formula; case; theory; remark; result
atomic O adsorbed on Ru(0001) precovered with 11.8 O per nm²; 1.02 nm² cell; rev-vdW-DF2; this method missed its lab check on clean surfaces; "formation energy (against H2O(g) and H2(g)) 0.56 eV; change in adsorption energy from the clean surface (positive if weaker) 1.19 eV"
Sc(C₂H₄)Br₂/Al₃Sc(111) with mixed Al/Sc termination; -; r2SCAN+rVV10//rev-vdW-DF2; the same calculation in rev-vdW-DF2 missed its lab check; formation energy (against Sc(s), HBr(g), CH4(g) and H2(g)) -3.89 eV
CNH₂ on Mo(110); -; optB88-vdW//rev-vdW-DF2; the same calculation in rev-vdW-DF2 missed its lab check; formation energy (against CH4(g), NH3(g) and H2(g)) 0.45 eV
missing O atom near the interface of amorphous SiO₂ with amorphous InGaZnO₄; 4.2 Å into the amorphous InGaZnO4 from interface 1, at a site bonded to 1 Ga + 2 In, Fermi level at the VBM of amorphous InGaZnO4, against O2 molecules; r2SCAN meta-GGA; "one site in one model; not checked against measurements"; formation energy (charge +1) 2.27 eV